* Pb2Sn2SeTe2S (space group Pm): DFT (PBEsol) formation energy -0.39 eV/atom
* LaZr₈(001) surface (space group I4/mmm), 6.8 Å thick: r2SCAN+SOC density of states within about 0.2 eV of the Fermi level 1.723 states/eV per atom
* RaCa₂Sb₂(101̄1) surface (space group P3̄m1), 11.9 Å thick: HSE06 hybrid DFT computed smallest direct gap 2.022 eV
* Ba₂Zn₃In₂ (space group C2/m), Al_Zn center (4-fold site), 1/12 substitution: r2SCAN meta-GGA density of states within about 0.4 eV of the Fermi level 0.656 states/eV per atom
* Ga₃Al₄BN₈ (space group Cm), Vac_Al⁰ center (site 2 of 3), 32-atom supercell: r2SCAN+D3(BJ) net spin moment of the cell 3 μB, largest spin moment on one atom 0.600 μB
* Sn₄TeS₇, 2D slab: HISS+SOC (remark: doubtful) electron affinity 5.34 eV
* Cs₂IrOCl₅(001) surface (space group Cmcm), 12.9 Å thick: DFT-LDA electron affinity 5.23 eV
* MgCdZn2Te4 (space group Pm), As substituting for Te (next to 1 Cd, 2 Mg and 1 Zn), 12.5% As: HSE06 hybrid DFT (remark: doubtful) net spin moment of the cell 0.000 μB, largest spin moment on one atom 0.000 μB
* Rb2GeClIBr2 (space group Immm): optB88-vdW bulk modulus 21 GPa
* CaH2PbO2Br2 (space group Cm), (010) surface, 5.8 Å film: DFT (PBEsol) surface energy 0.42 J/m2
* MnCo₅Ga₄(110) surface (space group P4/mmm), 4.0 Å thick: r2SCAN meta-GGA (remark: doubtful) surface energy 1.61 J/m2
* Hf₂Ti₂VN₅ (space group R3̄m), Va_V⁰ center, 40-site supercell, all Δμ = 0 relative to the elemental phases: DFT (PBEsol) (remark: doubtful) formation energy 2.04 eV
* RuAl2 (space group Fddd), Mn substituting for Ru, 25% Mn: r2SCAN meta-GGA computed gap between filled and empty levels 0.000 eV
* PdTe2 (space group P-3m1): optB88-vdW density of states within about 0.4 eV of the Fermi level 0.491 states/eV per atom
* LiAg₄Zn₄ (space group I4/mmm): SevenNet-0 (machine-learned potential) volume 16.0 Å³/atom
* Ca₂Pt₄AgGa₃ (space group P4̄m2), Zn_Ga center (5-fold site), 1/12 substitution: r2SCAN meta-GGA density of states within about 0.4 eV of the Fermi level 0.343 states/eV per atom